Within RPBE//rev-vdW-DF2, cyclo[C(C(C)(CH))CCC(CH3)(O)CHCH] adsorbed on Ru(10-11) (remark: the same calculation in rev-vdW-DF2 missed its lab check) is found to have a formation energy (against CH4(g), H2O(g) and H2(g)) of 13.53 eV.